DFT results

1. BiTiO3 (R3m): PET-OMat-S (machine-learned potential) minimum optical phonon frequency ω$_{min}$ at the Γ point (imaginary modes negative) -27.88 1/cm
2. TaSbS$_5$ (No. 107): MACE-MPA-0 (machine-learned potential) minimum optical phonon frequency ω$_{min}$ at the Γ point (imaginary modes negative) -75.07 1/cm
3. ordered In$_{0.125}$Ga$_{0.875}$Se (No. 156): MACE-MPA-0+D3(BJ) (machine-learned potential) minimum optical phonon frequency ω$_{min}$ at the Γ point (imaginary modes negative) 14.42 1/cm
4. ordered Hg$_{0.5}$Zn$_{0.5}$Te (No. 156), uniaxial [0001] strain of +1.5%: PET-OMat-S (machine-learned potential) minimum optical phonon frequency ω$_{min}$ at the Γ point (imaginary modes negative) 29.38 1/cm